GGA-PBE gives orthorhombic HfZr2N3 in Immm a volume per atom of 12 Å³/atom.

GGA-PBEsol predicts that D022 NbGa3 has a formation energy per atom of -0.4 eV atom⁻¹.

As measured, Cd (P63/mmc) has a work function of 4.11 eV (approximate, surface-state dependent, photoelectric effect). r²SCAN+rVV10 predicts that the (110) surface of tetragonal cadmium (Cd) in I4/mmm (d_slab = 13.6 Å) has a vacuum work function of 4.0 eV.

r²SCAN gives a Ga dopant on an Al site (GaAl) (next to 9 Al and 2 Ru) in orthorhombic RuCuAl12 in Amm2 (1 of 48 replaced) a mean density of states in a window of roughly ±0.4 eV centred on EF of 0.388 states/eV per atom.